| Formula | Symmetry | System | Theory | Remark | Result |
|---|---|---|---|---|---|
| pristine TiN(100) | - | reaction [C4H10O3P]* + Ru(chd)(CO)3 → [C4H10O3P]Ru(chd)(CO)2* + CO (Ru(chd)(CO)3 = tricarbonyl(1,3-cyclohexadiene)ruthenium) at a full inhibitor layer of butylphosphonic acid (bound by BuPO3H2 → PC4H10O3* + ½ H2; 5.6 per nm²), 1.78 nm² periodic slab model | optB88-vdW//r²SCAN+rVV10 | not checked against measurements; from a constrained structure, not a true saddle; its electronic state is in doubt | activation barrier from the adsorbed state 8.20 eV |
| one NO molecule on free-standing monolayer h-BN with a six-atom hole (one ring) whose 6 rim atoms each carry one H | - | dissociated and chemisorbed | HSE06-D3(BJ) on r²SCAN+rVV10 geometries | bonds of the sheet break open; the molecule pulls one of the sheet's atoms from its place; one such state, which may not be the lowest | magnetic moment from the integrated net spin density 1 μB; calculated zone-center energy gap in a periodic sheet of 72 atoms 3.30 eV |
| the product complex of the gas-phase ligand exchange MoOF4 + AlCl3 → MoOClF3 + AlCl2F | - | singlet | PW6B95-D3(BJ)//ωB97X-D3(BJ) (ωB97X-V for some structures) | not checked against measurements | relative enthalpy ΔH at 298 K (isolated reactants taken as zero) -137.1 kJ/mol |
| ZrSiO4 | I41/amd | vacancy of Si, charge -1, spin 1/2, about C1 symmetry, nucleus: O with 1 Si at 1.63 Å and 2 Zr at 2.17 to 2.23 Å, 2.67 Å from the atom with the most spin | r²SCAN on HSE06 geometries | the state is in doubt; in a test radical the isotropic part was over 25% off the all-electron value | isotropic ¹⁷O hyperfine constant A_iso -8.31 MHz; oxygen-17 anisotropic hyperfine constant b, defined by A∥ = a + 2b -3.84 MHz |
| H-decorated •Ge≡Ge_3 center in the near-interface region of a SiO2/Ge(001) stack | - | at a depth of 0.7 Å in the Ge from interface 1 | r2SCAN | one site in one model; a lower structure may be missing; not checked against measurements | passivation energy relative to H2 molecules (negative if exothermic) with the Fermi level at Ge midgap -0.41 eV |
| L21 Ni2ScAl | - | - | LAK | not checked against measurements | ρλ at constant λ 9.06 ×10⁻¹⁶ Ω m² |
| gas-phase dissociative ionization e⁻ + Ru(acac)2(CO)2 → Ru(acac)2(CO)⁺ + CO + 2 e⁻ | - | acac: acetylacetonato | ωB97M-V//ωB97X-D3(BJ) | not checked against measurements | thermochemical threshold E_th(0 K) 8.56 eV |
| ruthenium impurity at the CSL Σ3 (112)[1-10] symmetric tilt boundary in face-centred cubic rhodium | - | one segregated atom for every 0.71 nm² of boundary | RPBE | the same calculation in r2SCAN missed its lab check | E_seg at the most favorable segregation site, relative to a substitutional site in bulk Rh (negative if bound) -0.02 eV |
| CH3CNC + O → CH2CNC + OH reaction with all species adsorbed on Ru(10-15) | - | - | harmonic transition-state theory on optB88-vdW//rev-vdW-DF2 | the same calculation in rev-vdW-DF2 missed its lab check on barriers | log₁₀(k_1/s⁻¹), forward step, per site with θ = 1 for each adsorbed reactant, T = 200 °C -3.6; log₁₀(k_1/s⁻¹), forward step, per site with θ = 1 for each adsorbed reactant, T = 300 °C -0.8; log₁₀(k_1/s⁻¹), forward step, per site with θ = 1 for each adsorbed reactant, T = 400 °C 1.3; base-10 logarithm of the per-site reverse rate constant in s⁻¹ at 300 °C and unit coverages 2.6 |
| an O vacancy near the interface of amorphous Al2O3 on amorphous InGaZn4O7 | - | 0.2 Å into the amorphous InGaZn4O7 from interface 2, at a site bonded to 1 Al + 1 In + 1 Zn | TASK | one site in one model; the glass itself may hold the carrier; a lower structure may be missing; the same calculation in HSE06 missed its lab check | E_t − E_v (+2/0), a-InGaZn4O7 1.84 eV |
| bare tungsten(110) | - | reaction HfCp(NMe2)3 → Hf(C5H5)(NMe2)2* + NMe2* (HfCp(NMe2)3 = (cyclopentadienyl)tris(dimethylamido)hafnium) at a full inhibitor layer of acetic acid (bound by AcOH → C2H3O2* + ½ H2; 7.4 per nm²), less one molecule per cell,, surface cell area 1.48 nm², p = 10 Pa | transition-state theory on optB88-vdW//r²SCAN+rVV10 | not checked against measurements; from a constrained structure, not a true saddle; the inhibitors move aside, over an unknown barrier; with estimated vibrations | log10(k/s⁻¹) from the adsorbed state at 250 °C -41.8 |
| In(NMe2)3 adsorbed on hydroxylated β-Ga2O3(010), with 5.8 terminal OH and 5.8 bridging OH per nm² | - | coverage 0.73 per nm², intact | RPBE-D3//r²SCAN+rVV10 | not checked against measurements; counts from the monomer, though the vapour can be largely dimers; at best metastable, as a reacted form is lower in r2SCAN+rVV10; a bond of the surface opens | energy of adsorption, negative when adsorption is favorable -1.98 eV |
| bare molybdenum(110) | - | tricarbonyl(cycloheptatriene)molybdenum adsorbed on a full inhibitor layer of acetylacetone (enol) (bound by Hacac → C5H7O2* + ½ H2; 3.3 per nm²), less one molecule per cell,, surface cell area 1.54 nm², p = 10 Pa | transition-state theory on r²SCAN+rVV10 | not checked against measurements; with estimated vibrations | log10(equilibrium coverage) of the molecularly adsorbed species at 250 °C, as a fraction of sites and with reactions neglected -0.6 |
| h-BN-like GaN with 25% Sc substitution on the cation sublattice, layers constrained to be planar | - | film constrained in plane to the (0001) net of the wurtzite phase, equibiaxial strain 0%, alloy modeled by one Ga36Sc12N48 SQS | LDA | not checked against measurements | a lattice parameter 3.239 angstrom; unit-cell dimension along the c axis 4.823 angstrom |
| antipolar orthorhombic (Pbca) HfO2 with Al on 12.5% of the cation sites and compensating vacancies on 3.12% of the O sites, with the dopants clustered on neighbouring sites | - | stress-free, Hf28Al4O62 cell | LDA | not checked against measurements | energy referenced to the polar Pca21 structure -19.3 meV per formula unit |
| InGaZnO4 with an amorphous structure | - | O atom (bonded to 2 In and 2 Ga; 3.74 Å from the defect) at interstitial H (charge +1; as a hydroxyl; nearest metals Zn at 2.2 Å, Zn at 2.4 Å, Zn at 2.7 Å, In at 2.7 Å and In at 2.9 Å) | HSE06 on r²SCAN geometries | such values missed their lab check; a learned potential made the glass | ¹⁷O quadrupole coupling C_Q (eQV_zz/h) -2.24 MHz |
| H–I pair (neutral atoms, isolated) | - | lowest state found, E(AB) − E(A) − E(B) | scalar-relativistic ωB97M-V | not checked against measurements | potential energy of interaction with the atoms 0.25 Å apart 699.6 eV; potential energy of interaction with the atoms 0.3 Å apart 470.3 eV; potential energy of interaction with the atoms 0.35 Å apart 325.1 eV; potential energy of interaction with the atoms 0.4 Å apart 231.3 eV; potential energy of interaction with the atoms 0.45 Å apart 169.3 eV; potential energy of interaction with the atoms 0.5 Å apart 127.0 eV |
| amorphous Al2O3 with 7.2 OH/nm² | - | GeH4 adsorbed, 1.11 nm² periodic slab model | rev-vdW-DF2//r²SCAN+rVV10 | not checked against measurements; includes a surface proton's move; one patch of a glass that a learned potential made; the slab has a lower form | adsorption energy for molecular (undissociated) adsorption, negative if favourable -0.33 eV |
| H-covered Si(001)-2×1 with unrebonded SB steps | - | reaction SiCl4(g) + H* → SiCl3* + HCl(g) (exchange with a surface group; the two bonds swap partners) at a surface Si atom at a step's edge, 4.73 nm² simulation cell | transition-state theory on rev-vdW-DF2//r²SCAN+rVV10 | not checked against measurements | log10 of the rate coefficient in s⁻¹ for crossing the barrier out of the adsorbed state at 800 °C 1.5 |
| LaOsSi3 | I4mm | geometry optimized at the r²SCAN level | r²SCAN + SOC + Boltzmann transport with a constant mean free path | not checked against measurements | transverse ordinary magnetoresistance Δρ/ρ_0 (three-axis mean, B × mean free path = 100 T·nm) 0.63 %; transverse ordinary magnetoresistance Δρ/ρ_0 (three-axis mean, B × mean free path = 1000 T·nm) 24 %; longitudinal orbital MR (three-axis average, field × mean free path = 100 T nm) 0.21 %; longitudinal orbital MR (three-axis average, field × mean free path = 1000 T nm) 6.6 % |
| fluorinated bixbyite Y2O3(111) with 3.1 F/nm² | - | reaction Y(hfac)2* + F* + Hhfac(g) → Y(hfac)3* + HF(g) at a top Y atom (originally bonded to 3 O and 3 F), in-plane supercell area: 1.94 nm2 | ωB97M-V//r²SCAN+rVV10 | not checked against measurements; a state may be metastable | reaction energy for uptake of the ligand 0.75 eV |
| 4H-silicon carbide | P63mc | Pb atom occupying a Si lattice site (Pb(Si)), Wyckoff 2b site, 4-fold coordinated by C, mean neighbour distance 1.89 Å | HSE06 | - | shortest Pb–C bond length, q = 0 2.14 angstrom; Pb off-site displacement, q = 0 0.01 angstrom |
| dissociation of SiH2OCH(CH2N(CH3)2)(CH3)* into SiHOCH(CH2N(CH3)2)(CH3)* and H* on Si-terminated NiSi2(111) | - | - | harmonic transition-state theory on optB88-vdW//rev-vdW-DF2 | the same calculation in rev-vdW-DF2 missed its lab check on barriers | log10(k_1/s⁻¹), forward step, T = 200 °C 2.9; log10(k_1/s⁻¹), forward step, T = 300 °C 4.7; log10(k_1/s⁻¹), forward step, T = 400 °C 6.0; base-10 logarithm of the per-site reverse rate constant in s⁻¹ at 300 °C and unit coverages 7.8 |
| aqueous [Hf(C2O4)(OH)2(H2O)3] | - | pentagonal bipyramidal, singlet, ligand bound by 2 carboxyl O; ligand, in any protonation state: oxalate | ωB97M-V/SMD//B3LYP-D4 with no outer waters | - | lowest Wiberg bond index (WBI) among the Hf–carboxyl O bonds 0.44; maximum Hf–O(carboxyl) Wiberg bond index (WBI) 0.47; smallest WBI between Hf and coordinated OH⁻ 0.80; Hf–OH Wiberg bond order (highest value) 0.89; lowest Hf–H2O bond order (Wiberg) 0.32; WBI_max(Hf–OH₂) 0.34 |